## near-interface Ti_In in an a-HfO2/a-In2O3 stack, 3.0 Å into the a-In2O3 from interface 1
r2SCAN results
remark: one site in one model; the glass itself may hold the carrier; the same calculation in HSE06 missed its lab check
thermodynamic charge-state transition energy (+3/+1) measured from the valence band top of amorphous In2O3: 0.56 eV